Relaxed structures from a DFT study of these cases:
- bulk polar (Pca21) Hf0.5Zr0.5O2; ordered alloy, stress-free
- bulk bcc W; stress-free
- a shorted capacitor of polar (Pca21) Hf0.5Zr0.5O2 (001) between W(110) electrodes; 8 cation planes thick, ordered alloy, bcc W strained to fit the film, abrupt single-domain model

They can include metastable forms, forms that only their symmetry keeps from distorting, and reference structures, such as a clean host or a free molecule. Many lattices were held, and may come from another functional. Learned potentials proposed many of the starting structures, and made any amorphous part.

A periodic stack of film and electrode (24 Hf, 96 O, 11 Ta, 44 W and 24 Zr atoms), relaxed in r2SCAN+rVV10 with its third lattice vector free:
199
Lattice="5.2453 0 0 0.0046 15.1053 0 0.5236 3.1956 31.962" pbc="T T T"
Hf 5.111 10.035 0.055
O 0.774 6.62 0.592
O 3.398 11.015 0.637
O 3.384 0.953 0.652
O 0.766 1.56 0.752
O 3.457 5.994 0.77
O 0.83 11.624 0.807
O 1.414 8.99 1.091
O 4.019 13.621 1.129
O 4.009 3.54 1.165
O 1.366 4.044 1.164
O 4.046 8.63 1.187
O 1.379 14.104 1.15
Hf 0.164 7.607 2.428
Zr 2.758 10.03 2.448
Zr 2.779 15.071 2.436
Hf 0.163 2.62 2.46
Zr 2.789 4.931 2.487
Hf 0.164 12.721 2.465
O 1.92 6.66 3.136
O 4.545 0.94 3.191
O 1.922 1.646 3.188
O 4.555 5.965 3.216
O 4.528 11.02 3.168
O 1.903 11.702 3.216
O 3.858 3.59 3.73
O 1.209 3.987 3.726
O 3.823 8.65 3.695
O 1.176 9.007 3.663
O 3.84 13.685 3.7
O 1.206 14.071 3.714
Zr 2.448 2.606 5.013
Hf 5.075 4.95 5.007
Zr 2.455 7.641 4.972
Hf 5.07 9.996 4.963
Zr 2.453 12.693 5
Hf 5.069 15.033 4.989
O 3.311 0.896 5.691
O 0.678 1.618 5.711
O 3.309 5.931 5.675
O 0.688 6.652 5.697
O 3.327 10.979 5.684
O 0.689 11.681 5.717
O 4.033 8.626 6.234
O 1.389 9.022 6.218
O 4.022 3.585 6.263
O 1.378 3.985 6.259
O 4.031 13.658 6.254
O 1.383 14.059 6.256
Hf 0.162 2.622 7.529
Zr 2.784 4.967 7.528
Hf 0.166 7.661 7.502
Zr 2.785 10.005 7.507
Hf 0.169 12.697 7.519
Zr 2.79 15.039 7.533
O 4.558 0.918 8.229
O 1.931 1.656 8.196
O 4.557 5.961 8.213
O 1.929 6.693 8.188
O 4.546 11.008 8.243
O 1.922 11.712 8.222
O 3.857 3.595 8.786
O 1.213 3.998 8.786
O 3.854 8.636 8.772
O 1.21 9.034 8.766
O 3.861 13.662 8.791
O 1.215 14.061 8.793
Hf 5.066 4.958 10.043
Zr 2.449 7.645 10.038
Hf 5.076 9.995 10.035
Zr 2.445 2.615 10.058
Zr 2.459 12.69 10.061
Hf 5.073 15.027 10.057
O 0.664 1.64 10.722
O 3.294 5.923 10.704
O 0.662 6.679 10.717
O 3.295 15.981 10.704
O 3.331 10.98 10.759
O 0.702 11.674 10.796
O 4.013 3.586 11.312
O 1.366 4.001 11.31
O 4.024 8.633 11.309
O 1.383 9.028 11.303
O 4.03 13.649 11.335
O 1.387 14.056 11.322
Hf 5.413 2.63 12.569
Zr 2.789 4.957 12.578
Hf 5.409 7.661 12.552
Zr 2.783 9.996 12.571
Hf 5.433 12.703 12.587
Zr 2.798 15.059 12.588
O 1.965 1.703 13.172
O 4.57 5.947 13.22
O 1.94 6.718 13.177
O 4.609 15.98 13.195
O 1.942 11.708 13.307
O 4.538 11.026 13.367
O 3.871 3.568 13.837
O 1.22 4.022 13.841
O 1.211 9.039 13.847
O 1.246 14.067 13.85
O 3.855 8.64 13.851
O 3.903 13.656 13.876
Zr 2.403 2.651 15.102
Hf 5.023 4.96 15.089
Zr 2.416 7.58 15.073
Hf 5.051 9.956 15.108
Zr 2.518 12.696 15.108
Hf 5.068 15.055 15.088
O 0.637 1.684 15.62
O 3.217 5.847 15.62
O 3.27 15.982 15.594
O 0.622 6.677 15.744
O 0.847 11.584 15.864
O 3.523 11.118 16.015
O 1.386 14.039 16.341
O 3.936 3.563 16.394
O 1.234 4.061 16.401
O 3.926 8.613 16.379
O 1.331 8.963 16.403
O 4.011 13.703 16.494
Hf 5.503 12.694 17.5
Hf 5.369 2.647 17.573
Hf 5.347 7.708 17.605
Zr 2.706 9.927 17.614
Zr 2.764 15.189 17.583
Zr 2.756 4.795 17.665
O 2.072 2.01 17.917
O 4.687 15.907 17.984
O 4.105 6.219 18.111
O 1.879 11.618 18.412
O 1.472 6.368 18.609
O 1.208 14.092 18.844
Ta 2.1 2.264 20.006
Ta 4.01 6.369 20.148
Ta 0.669 10.512 20.076
Ta 4.812 15.965 20.072
Ta 3.048 11.816 20.196
Ta 4.454 3.589 20.313
Ta 1.527 5.005 20.303
Ta 1.256 7.782 20.26
Ta 3.631 9.113 20.299
Ta 5.312 13.25 20.423
Ta 2.509 14.566 20.439
W 0.638 2.907 22.519
W 3.018 4.296 22.52
W 5.419 5.685 22.529
W 2.567 7.069 22.529
W 4.965 8.446 22.522
W 2.09 9.826 22.529
W 4.479 11.167 22.542
W 3.498 16.67 22.537
W 1.595 12.513 22.571
W 3.974 13.924 22.606
W 1.097 15.331 22.562
W 4.459 3.62 24.727
W 1.595 4.987 24.71
W 3.984 6.373 24.704
W 1.129 7.751 24.713
W 3.502 9.119 24.738
W 0.643 10.477 24.749
W 2.083 17.355 24.732
W 3.039 11.855 24.752
W 5.425 13.239 24.761
W 2.543 14.61 24.772
W 4.928 15.987 24.757
W 3.014 4.295 26.917
W 5.424 5.682 26.9
W 2.553 7.039 26.901
W 4.921 8.433 26.94
W 1.592 12.517 26.95
W 0.631 2.936 26.972
W 2.074 9.808 26.955
W 4.459 11.146 26.982
W 3.978 13.905 26.96
W 1.135 15.327 26.985
W 3.51 16.671 26.974
W 3.945 6.278 28.992
W 1.178 7.777 29.011
W 2.645 14.556 29.029
W 4.413 3.704 29.071
W 5.478 13.252 29.083
W 1.503 4.981 29.183
W 3.517 9.021 29.2
W 0.562 10.334 29.219
W 2.994 11.72 29.179
W 4.933 15.887 29.239
W 2.054 17.47 29.188
O 1.89 13.181 30.444
O 3.882 17.411 30.55
O 4.717 11.933 30.551
O 1.207 6.557 30.705
O 3.811 7.446 30.725
O 1.105 16.589 30.798
Zr 2.93 5.814 31.875
Hf 5.564 8.121 31.87
Zr 3.068 10.747 31.941
Zr 2.955 15.873 31.872
Hf 5.594 18.261 31.909

A periodic stack of film and electrode (24 Hf, 96 O, 11 Ta, 44 W and 24 Zr atoms), relaxed in r2SCAN+rVV10 with its third lattice vector free:
199
Lattice="5.2453 0 0 0.0046 15.1053 0 -0.3422 3.5988 31.9044" pbc="T T T"
Zr 2.553 7.567 0.032
Hf 5.115 10.005 0.078
O 0.761 6.628 0.614
O 3.381 0.955 0.666
O 0.742 1.575 0.73
O 3.416 10.978 0.697
O 3.436 5.981 0.761
O 0.82 11.611 0.816
O 1.428 8.991 1.125
O 4.031 13.611 1.149
O 1.37 14.096 1.055
O 4 3.538 1.172
O 1.349 4.049 1.181
O 4.065 8.608 1.23
Hf 0.156 2.617 2.489
Zr 2.791 4.928 2.52
Hf 0.179 7.6 2.481
Zr 2.783 9.999 2.513
Hf 0.169 12.681 2.483
Zr 2.771 15.047 2.458
O 1.941 6.663 3.149
O 4.538 0.915 3.167
O 1.92 1.643 3.163
O 4.571 5.932 3.207
O 4.55 10.991 3.196
O 1.929 11.705 3.199
O 3.865 3.567 3.739
O 1.218 3.981 3.74
O 3.854 8.613 3.737
O 1.202 9.006 3.704
O 3.843 13.664 3.704
O 1.209 14.067 3.681
Zr 2.445 2.591 5.036
Hf 5.078 4.936 5.035
Zr 2.457 7.63 5.027
Hf 5.074 9.971 5.017
Zr 2.459 12.669 5.021
Hf 5.068 15.013 4.995
O 3.304 0.867 5.661
O 0.667 1.618 5.683
O 3.303 5.901 5.666
O 0.68 6.653 5.695
O 3.312 10.941 5.674
O 0.679 11.686 5.688
O 1.376 14.054 6.238
O 4.015 3.562 6.27
O 1.373 3.979 6.27
O 4.022 8.596 6.271
O 1.378 9.017 6.259
O 4.027 13.636 6.25
Hf 0.165 2.611 7.543
Hf 0.176 7.651 7.548
Hf 0.171 12.676 7.53
Zr 2.791 15.017 7.539
Zr 2.789 4.955 7.555
Zr 2.799 9.984 7.555
O 1.943 1.653 8.165
O 4.576 5.928 8.199
O 1.946 6.693 8.185
O 4.574 10.96 8.208
O 1.947 11.723 8.168
O 4.569 15.996 8.196
O 3.872 3.572 8.791
O 1.224 3.989 8.791
O 3.878 8.6 8.804
O 1.232 9.027 8.806
O 3.871 13.635 8.779
O 1.227 14.056 8.776
Hf 5.073 15.002 10.048
Zr 2.451 2.602 10.062
Hf 5.074 4.948 10.063
Zr 2.45 7.645 10.09
Hf 5.069 9.966 10.078
Zr 2.453 12.661 10.063
O 0.659 1.632 10.692
O 3.288 5.892 10.679
O 0.664 6.676 10.72
O 3.289 10.917 10.69
O 0.66 11.704 10.694
O 3.295 15.961 10.679
O 4.007 3.566 11.312
O 1.369 3.988 11.307
O 4.009 8.589 11.342
O 4.014 13.627 11.304
O 1.366 14.054 11.302
O 1.362 9.029 11.353
Hf 0.167 2.611 12.553
Zr 2.79 4.962 12.587
Hf 0.183 7.652 12.608
Zr 2.807 9.989 12.619
Hf 0.172 12.668 12.567
Zr 2.795 15.009 12.571
O 1.977 11.762 13.146
O 1.943 1.659 13.165
O 4.61 5.884 13.177
O 1.979 6.727 13.182
O 4.616 10.911 13.187
O 4.583 15.98 13.192
O 3.885 3.544 13.845
O 1.238 3.984 13.823
O 3.879 13.617 13.826
O 1.228 14.069 13.833
O 3.908 8.576 13.881
O 1.261 9.044 13.916
Zr 2.432 2.549 15.07
Hf 5.06 4.908 15.058
Zr 2.446 7.659 15.141
Hf 5.059 9.98 15.128
Zr 2.412 12.712 15.087
Hf 5.042 15.012 15.073
O 3.298 5.88 15.597
O 0.647 6.686 15.634
O 3.248 10.928 15.558
O 0.644 11.739 15.608
O 3.237 15.905 15.62
O 0.623 16.731 15.717
O 1.335 3.89 16.349
O 3.937 3.597 16.417
O 3.935 8.683 16.423
O 3.976 13.604 16.378
O 1.269 14.125 16.402
O 1.297 8.97 16.561
Hf 0.016 7.523 17.542
Hf 0.112 2.639 17.573
Zr 2.697 4.943 17.578
Zr 2.756 10.158 17.562
Hf 0.174 12.71 17.571
Zr 2.831 14.846 17.659
O 4.744 10.831 17.921
O 2.128 12.09 17.879
O 0.771 5.696 18.004
O 3.345 6.819 18.03
O 4.119 16.294 18.09
O 1.482 16.378 18.467
W 0.736 5.372 20.004
W 4.9 10.838 19.991
W 2.129 12.313 19.98
W 1.336 2.679 20.132
W 3.215 6.827 20.056
W 3.669 4.023 20.176
W 4.458 13.65 20.162
W 1.543 15.01 20.154
W 4.075 16.405 20.159
W 0.262 8.188 20.308
W 2.594 9.523 20.297
W -0.202 3.361 22.333
W 2.172 4.731 22.312
W 4.556 6.085 22.337
W 3.564 11.608 22.325
W 0.699 12.943 22.299
W 3.072 14.323 22.327
W 0.236 15.715 22.335
W 2.63 17.067 22.339
W 1.686 7.427 22.355
W 4.054 8.857 22.371
W 1.185 10.269 22.355
W 3.593 4.023 24.529
W 0.736 5.395 24.535
W 3.126 6.777 24.526
W 0.253 8.162 24.538
W 2.609 9.538 24.547
W -0.256 10.92 24.541
W 2.136 12.287 24.54
W 4.523 13.646 24.535
W 1.662 15.009 24.537
W 4.061 16.393 24.543
W 1.213 17.763 24.534
W -0.214 3.334 26.741
W 2.171 4.711 26.728
W 4.565 6.069 26.696
W 1.692 7.462 26.722
W 4.043 8.857 26.727
W 0.7 12.942 26.742
W 3.087 14.328 26.731
W 0.234 15.713 26.743
W 2.644 17.064 26.749
W 1.175 10.229 26.762
W 3.547 11.566 26.765
Ta 3.15 6.72 28.944
Ta 0.251 8.147 28.888
Ta 4.478 13.594 28.946
Ta 3.604 4.047 28.978
Ta 0.714 5.42 29.048
Ta 2.083 12.219 29.049
Ta 1.641 15.012 28.98
Ta 1.249 17.819 29.01
Ta 2.597 9.428 29.11
Ta -0.288 10.784 29.123
Ta 4.083 16.353 29.093
O 0.903 13.59 30.363
O 0.591 16.413 30.391
O 3.73 12.353 30.515
O 3.129 17.736 30.51
O 0.328 6.994 30.608
O 2.89 7.841 30.653
Hf 4.703 8.537 31.841
Zr 2.061 6.234 31.87
Zr 2.155 16.22 31.869
Hf 4.692 18.693 31.889
